First-principles data

Ta2WMo2 [I4mm], +1.5% biaxial strain in the (001) plane, other dimensions held by PET-OMat-S (machine-learned potential) → E_strain 12.42 meV per atom, half-trace of the in-plane stress tensor (compression negative) 7.688 GPa